Relaxed structures from a DFT study of the reaction Ti* + 2 Zn(CH3)2(g) → [2 Zn in Ti's place]* + Ti(CH3)4(g) at a top Ti atom (originally bonded to 5 O) on bare rutile TiO2(110)

They can include metastable forms and reference structures, such as a clean host or a free molecule. Learned potentials proposed many of the starting structures, and made any amorphous part.

A slab (H12O78Ti35Zn2), relaxed in r2SCAN+rVV10 with the first 54 atoms held:
127
Lattice="10.9719 0 0 3.3121 10.4601 0 0 0 30" pbc="T T F"
H 0.693 0.504 6
H 3.074 2.247 6
H 5.455 3.991 6
H 7.835 5.734 6
H 10.216 7.477 6
H 12.597 9.221 6
H 6.201 1.511 6.433
O 2.484 1.582 6.391
O 4.865 3.325 6.391
H 8.581 3.255 6.433
H 10.962 4.998 6.433
O 7.245 5.068 6.391
H 2.371 6.741 6.433
O 9.626 6.812 6.391
H 4.751 8.485 6.433
O 12.007 8.555 6.391
H 7.132 10.228 6.433
O 3.415 10.299 6.391
O 6.676 0.872 7.001
O 9.057 2.615 7.001
O 11.438 4.358 7.001
O 2.846 6.102 7.001
O 5.227 7.845 7.001
O 7.608 9.588 7.001
Ti 0 0 8.27
Ti 5.486 0 8.27
O 9.032 0.152 8.27
O 4.321 1.591 8.27
Ti 2.381 1.743 8.27
Ti 7.867 1.743 8.27
O 11.413 1.895 8.27
O 6.701 3.335 8.27
Ti 4.761 3.487 8.27
Ti 10.247 3.487 8.27
O 2.821 3.639 8.27
O 9.082 5.078 8.27
Ti 1.656 5.23 8.27
Ti 7.142 5.23 8.27
O 5.202 5.382 8.27
O 11.463 6.821 8.27
Ti 4.037 6.973 8.27
Ti 9.523 6.973 8.27
O 7.583 7.125 8.27
O 2.871 8.565 8.27
Ti 6.417 8.717 8.27
Ti 11.903 8.717 8.27
O 9.963 8.869 8.27
O 5.252 10.308 8.27
O 6.676 0.872 9.538
O 9.057 2.615 9.538
O 11.438 4.358 9.538
O 2.846 6.102 9.538
O 5.227 7.845 9.538
O 7.608 9.588 9.538
O 2.401 1.734 10.261
O 4.803 3.49 10.288
O 7.155 5.22 10.312
O 9.541 6.965 10.307
O 11.925 8.713 10.312
O 3.312 10.432 10.288
Ti 1.155 0.926 11.418
Ti 3.549 2.679 11.421
Ti 5.923 4.399 11.498
Ti 8.303 6.142 11.464
Ti 10.7 7.901 11.464
Ti 13.082 9.643 11.499
O 8.643 0.706 11.578
O 4.735 1.018 11.577
O 11.018 2.45 11.556
O 7.116 2.768 11.59
O 2.421 4.19 11.557
Ti 11.391 4.435 11.611
O 9.5 4.522 11.569
O 4.8 5.928 11.578
O 11.876 6.261 11.569
O 7.193 7.675 11.557
O 3.297 8.005 11.59
O 9.567 9.413 11.557
Ti 7.61 9.595 11.603
O 5.683 9.747 11.576
Ti 6.655 0.911 11.742
Ti 9.036 2.635 11.743
Ti 2.844 6.136 11.743
Ti 5.207 7.884 11.742
O 2.388 1.746 12.737
O 0.035 0.013 12.818
O 4.751 3.466 12.818
O 7.158 5.228 12.84
O 9.535 6.97 12.845
O 11.913 8.71 12.84
O 11.468 4.326 13.535
O 7.605 9.604 13.541
O 6.723 0.831 13.571
O 9.031 2.651 13.572
O 2.83 6.145 13.572
O 5.262 7.795 13.572
Zn 3.178 0.664 14.065
Zn 1.606 2.811 14.089
Ti 0.058 0.026 14.648
Ti 4.729 3.446 14.649
Ti 7.115 5.196 14.646
Ti 9.535 6.968 14.637
Ti 11.955 8.74 14.645
O 9.045 0.095 14.968
O 4.542 1.645 14.97
O 11.209 1.828 14.976
O 6.71 3.381 14.97
O 2.957 3.819 14.976
O 9.06 5.13 14.992
O 5.262 5.36 14.968
O 11.43 6.865 14.992
O 7.639 7.069 14.994
O 2.835 8.577 14.97
O 10.01 8.806 14.993
O 5.144 10.12 14.971
Ti 7.876 1.734 15.063
Ti 10.154 3.512 15.14
Ti 12.641 5.333 15.14
Ti 4.051 6.968 15.063
Ti 6.431 8.605 15.138
Ti 8.908 10.42 15.137
O 11.455 4.345 16.118
O 7.615 9.588 16.123
O 6.763 0.832 16.184
O 8.988 2.643 16.185
O 2.85 6.183 16.185
O 5.248 7.756 16.184

A slab (H12O78Ti35Zn2), relaxed in r2SCAN+rVV10 with the first 54 atoms held:
127
Lattice="10.9719 0 0 3.3121 10.4601 0 0 0 30" pbc="T T F"
H 0.693 0.504 6
H 3.074 2.247 6
H 5.455 3.991 6
H 7.835 5.734 6
H 10.216 7.477 6
H 12.597 9.221 6
H 6.201 1.511 6.433
O 2.484 1.582 6.391
O 4.865 3.325 6.391
H 8.581 3.255 6.433
H 10.962 4.998 6.433
O 7.245 5.068 6.391
H 2.371 6.741 6.433
O 9.626 6.812 6.391
H 4.751 8.485 6.433
O 12.007 8.555 6.391
H 7.132 10.228 6.433
O 3.415 10.299 6.391
O 6.676 0.872 7.001
O 9.057 2.615 7.001
O 11.438 4.358 7.001
O 2.846 6.102 7.001
O 5.227 7.845 7.001
O 7.608 9.588 7.001
Ti 0 0 8.27
Ti 5.486 0 8.27
O 9.032 0.152 8.27
O 4.321 1.591 8.27
Ti 2.381 1.743 8.27
Ti 7.867 1.743 8.27
O 11.413 1.895 8.27
O 6.701 3.335 8.27
Ti 4.761 3.487 8.27
Ti 10.247 3.487 8.27
O 2.821 3.639 8.27
O 9.082 5.078 8.27
Ti 1.656 5.23 8.27
Ti 7.142 5.23 8.27
O 5.202 5.382 8.27
O 11.463 6.821 8.27
Ti 4.037 6.973 8.27
Ti 9.523 6.973 8.27
O 7.583 7.125 8.27
O 2.871 8.565 8.27
Ti 6.417 8.717 8.27
Ti 11.903 8.717 8.27
O 9.963 8.869 8.27
O 5.252 10.308 8.27
O 6.676 0.872 9.538
O 9.057 2.615 9.538
O 11.438 4.358 9.538
O 2.846 6.102 9.538
O 5.227 7.845 9.538
O 7.608 9.588 9.538
O 2.415 1.715 10.267
O 4.803 3.463 10.292
O 7.167 5.203 10.305
O 9.551 6.952 10.306
O 11.937 8.696 10.304
O 3.339 10.425 10.292
O 8.647 0.689 11.547
Ti 1.21 0.931 11.488
O 11.004 2.436 11.494
Ti 3.528 2.622 11.487
O 2.441 4.2 11.495
Ti 5.924 4.351 11.459
O 4.816 5.919 11.547
Ti 8.362 6.052 11.461
Ti 10.766 7.818 11.461
Ti 13.129 9.621 11.458
O 4.736 1.006 11.617
O 7.13 2.755 11.599
O 9.505 4.506 11.577
O 11.891 6.253 11.577
O 7.204 7.66 11.551
O 3.306 7.99 11.599
O 9.579 9.399 11.551
Ti 7.667 9.515 11.59
O 5.696 9.743 11.617
Ti 6.66 0.869 11.74
Ti 9.05 2.588 11.653
Ti 11.462 4.337 11.694
Ti 2.881 6.106 11.654
Ti 5.246 7.869 11.74
O 0.028 0.008 12.826
O 2.329 1.83 12.756
O 4.761 3.473 12.826
O 7.17 5.214 12.838
O 9.546 6.955 12.844
O 11.924 8.694 12.839
O 9.13 2.565 13.543
O 11.496 4.288 13.511
O 2.882 6.026 13.543
O 6.755 0.795 13.568
O 5.288 7.755 13.568
O 7.63 9.569 13.559
Zn 3.178 0.669 13.933
Ti 4.825 3.383 14.638
Ti 7.163 5.164 14.631
Ti 9.563 6.932 14.631
Ti 11.974 8.686 14.631
Ti 3.405 10.378 14.638
O 6.755 3.326 14.94
O 2.877 8.521 14.94
O 9.08 0.03 14.974
O 4.54 1.577 14.962
Ti 7.928 1.666 15.039
Ti 10.184 3.446 14.98
O 9.124 5.077 14.975
Ti 1.729 5.288 14.982
O 5.317 5.31 14.974
O 11.464 6.791 14.975
Ti 4.107 6.903 15.041
O 7.676 7.02 15
O 10.048 8.757 14.999
O 5.213 10.104 14.962
Ti 6.471 8.587 15.132
Ti 8.921 10.38 15.132
O 11.256 1.678 15.185
O 3.089 3.733 15.185
Zn 1.81 2.537 15.687
O 11.586 4.17 16.034
O 9.029 2.633 16.106
O 2.851 6.144 16.107
O 7.659 9.532 16.145
O 6.791 0.797 16.168
O 5.277 7.723 16.168
